Computed values

According to PBEsol, the (110) surface of ordered Ba<sub>0.1</sub>Sr<sub>0.1</sub>Ca<sub>0.8</sub> (space group P4/m, tetragonal) (18.6 Å thick film) has a density of states N(E) averaged over approximately E<sub>F</sub> ± 0.2 eV of 1.369 states/eV per atom. According to LDA+SOC, the (010) surface of Ta2CSe (space group Imm2) (9.7 Å film) has a density of states N(E) averaged over approximately E<sub>F</sub> ± 0.2 eV of 0.544 states/eV per atom. At the r²SCAN level, the (11-20) surface of RhRu (space group R-3m, rhombohedral) (4.0 Å thick film) shows a density of states N(E) averaged over approximately E<sub>F</sub> ± 0.2 eV of 1.477 states/eV per atom. According to PBE, hafnium nitride (space group P6<sub>3</sub>/mmc, hexagonal) has a density of states N(E) averaged over approximately E<sub>F</sub> ± 0.2 eV of 0.263 states/eV per atom and a mean Fermi velocity ⟨v<sub>F</sub>⟩ of 6.531 10⁵ m/s. At the LDA level, the (001) surface of MoSi (space group P2<sub>1</sub>3, cubic) (9.7 Å thick film) shows a density of states N(E) averaged over approximately E<sub>F</sub> ± 0.2 eV of 0.705 states/eV per atom. According to WC, NiRuHf<sub>2</sub> (space group P4/mmm, tetragonal) has a density of states N(E) averaged over approximately E<sub>F</sub> ± 0.2 eV of 0.698 states/eV per atom and a mean Fermi velocity ⟨v<sub>F</sub>⟩ of 4.090 10⁵ m/s. At the PBEsol level, ZrTi<sub>2</sub>CN<sub>2</sub> (space group I4mm, tetragonal) shows a density of states N(E) averaged over approximately E<sub>F</sub> ± 0.2 eV of 0.329 states/eV per atom. According to PBEsol, the (010) surface of Mo<sub>2</sub>VGeSi<sub>5</sub> (space group Cm, monoclinic) (9.0 Å thick film) has a density of states N(E) averaged over approximately E<sub>F</sub> ± 0.2 eV of 0.633 states/eV per atom, a spin polarisation near the Fermi level of -2.06 % and a largest on-site spin moment of 0.686 Bohr magnetons. At the r2SCAN+rVV10 level, the (110) surface of Al<sub>5</sub>Ni<sub>2</sub>PtRu<sub>2</sub> (space group P4/mmm, tetragonal) (8.5 Å thick film) shows a density of states N(E) averaged over approximately E<sub>F</sub> ± 0.2 eV of 0.436 states/eV per atom. At the revPBE+D3(BJ) level, the (111) surface of NaPb3 (space group Pm-3m) (11.2 Å film) (remark: doubtful) shows a density of states N(E) averaged over approximately E<sub>F</sub> ± 0.2 eV of 0.515 states/eV per atom. At the PBEsol level, a (001) film of ScN (about 11 Å thick) shows a density of states N(E) averaged over approximately E<sub>F</sub> ± 0.2 eV of 0.015 states/eV per atom. According to r²SCAN, the (10-10) surface of CuAuSb<sub>2</sub> (space group P-3m1, trigonal) (11.1 Å thick film) has a density of states N(E) averaged over approximately E<sub>F</sub> ± 0.2 eV of 0.279 states/eV per atom. According to LDA, HfTaC2 (space group P4/mmm) has a density of states N(E) averaged over approximately E<sub>F</sub> ± 0.2 eV of 0.270 states/eV per atom and a mean Fermi velocity ⟨v<sub>F</sub>⟩ of 7.920 10⁵ m/s. At the r²SCAN level, the (111) surface of L12 FePd<sub>3</sub> (space group Pm-3m, cubic) (11.0 Å thick film) (remark: doubtful) shows a density of states N(E) averaged over approximately E<sub>F</sub> ± 0.2 eV of 0.705 states/eV per atom and a spin polarisation near the Fermi level of -48.73 %. At the r²SCAN level, a two-dimensional (2D) nanosheet of GeIn<sub>2</sub>Te<sub>4</sub> (space group R-3m, rhombohedral) (2-layer-thick film) shows a density of states N(E) averaged over approximately E<sub>F</sub> ± 0.2 eV of 0.185 states/eV per atom. At the LDA level, the (111) surface of Mg<sub>3</sub>Pd (space group Pm-3m, cubic) (12.0 Å thick film) (remark: doubtful) shows a density of states N(E) averaged over approximately E<sub>F</sub> ± 0.2 eV of 0.438 states/eV per atom. According to PBE, the (11-20) surface of AlCo<sub>2</sub>Si<sub>2</sub> (space group P-3m1, trigonal) (3.9 Å thick film) has a density of states N(E) averaged over approximately E<sub>F</sub> ± 0.2 eV of 0.660 states/eV per atom. According to PBE, the (11-20) surface of Hf3NbC4 (space group R-3m) (4.9 Å film) has a density of states N(E) averaged over approximately E<sub>F</sub> ± 0.2 eV of 0.439 states/eV per atom. At the PBE+D3 level, the (110) surface of AgZn<sub>2</sub>Sr (space group P4/mmm, tetragonal) (9.7 Å thick film) shows a density of states N(E) averaged over approximately E<sub>F</sub> ± 0.2 eV of 0.558 states/eV per atom. According to r²SCAN, the (111) surface of alpha-aluminum (9.2 Å thick film) has a density of states N(E) averaged over approximately E<sub>F</sub> ± 0.2 eV of 0.435 states/eV per atom. According to PBEsol, AlCo<sub>2</sub>Nb (space group P4/mmm, tetragonal) has a density of states N(E) averaged over approximately E<sub>F</sub> ± 0.2 eV of 0.740 states/eV per atom and a mean Fermi velocity ⟨v<sub>F</sub>⟩ of 3.804 10⁵ m/s. According to PBEsol, a (001) film of Au3Ag2 (about 7 Å thick ({110} on the underlying cubic axes), with Cd for the outermost Ag) has a density of states N(E) averaged over approximately E<sub>F</sub> ± 0.2 eV of 0.426 states/eV per atom. According to LDA, the (001) surface of Ag (space group Fm-3m) (8.3 Å film) has a density of states N(E) averaged over approximately E<sub>F</sub> ± 0.2 eV of 0.283 states/eV per atom. At the r²SCAN level, a (010) slab of SnInAg<sub>2</sub> (ca. 10 Å thick, in the ordered crystal's own setting) shows a density of states N(E) averaged over approximately E<sub>F</sub> ± 0.2 eV of 0.363 states/eV per atom. At the LDA level, the (100) surface of NiCoSi<sub>4</sub> (space group Pmmn, orthorhombic) (7.5 Å thick film) shows a density of states N(E) averaged over approximately E<sub>F</sub> ± 0.2 eV of 0.417 states/eV per atom. At the PBE level, beta-PbLi (space group Pm-3m, cubic) shows a density of states N(E) averaged over approximately E<sub>F</sub> ± 0.2 eV of 0.357 states/eV per atom and a mean Fermi velocity ⟨v<sub>F</sub>⟩ of 13.57 10⁵ m/s. At the LDA level, a (001) slab of PdCo (≈9-Å-thick layer, film plane {311} in the underlying cubic frame, outermost Pd exchanged for Pt) shows a density of states N(E) averaged over approximately E<sub>F</sub> ± 0.2 eV of 1.285 states/eV per atom, a spin polarisation near the Fermi level of -72.01 % and a largest on-site spin moment of 1.874 Bohr magnetons. At the PBE level, the (100) surface of FeLiP (space group P4/nmm, tetragonal) (3.7 Å thick film) (remark: doubtful) shows a density of states N(E) averaged over approximately E<sub>F</sub> ± 0.2 eV of 0.994 states/eV per atom. According to PBEsol, the (001) surface of CrB-type NbB (space group Cmcm) (9.5 Å film) has a density of states N(E) averaged over approximately E<sub>F</sub> ± 0.2 eV of 0.302 states/eV per atom. At the revPBE level, the (11-20) surface of tungsten phosphide (space group P-6m2, hexagonal) (6.4 Å thick film) shows a density of states N(E) averaged over approximately E<sub>F</sub> ± 0.2 eV of 0.567 states/eV per atom. At the PBEsol level, the (100) surface of orthorhombic nickel germanide (5.3 Å thick film) shows a density of states N(E) averaged over approximately E<sub>F</sub> ± 0.2 eV of 0.634 states/eV per atom. At the PBEsol level, the (010) surface of ordered NiGe<sub>0.5</sub>Si<sub>0.5</sub> (space group Pmc2<sub>1</sub>, orthorhombic) (16.9 Å thick film) shows a density of states N(E) averaged over approximately E<sub>F</sub> ± 0.2 eV of 0.423 states/eV per atom.